Simulation summary

CH₃CH(CH₂)NH₂ adsorbed on the Al-terminated NiAl(100) surface by RPBE//rev-vdW-DF2 (remark: the same calculation in rev-vdW-DF2 missed its lab check) → formation energy (against CH4(g), NH3(g) and H2(g)) 1.58 eV
hydrogenated amorphous Si network (H₁₂Si₁₀₈) in which 10% of the atoms are H, one Xe atom, at one cell's bottleneck, in a ring of 11 Si atoms, centred 2.19 Å from the nearest atom of the undisturbed glass, closest contact Xe to Si 2.90 Å by r2SCAN+rVV10 (remark: not checked against measurements; a learned potential made the glass; bonds of the glass change; a lower path may be missing) → barrier to permeation (highest point of the easiest path through the glass, relative to the free gas) 6.20 eV, barrier to diffusion (highest point of the easiest path through the glass, relative to the lowest site) 6.22 eV, zero-point correction to the barrier to permeation 0.02 eV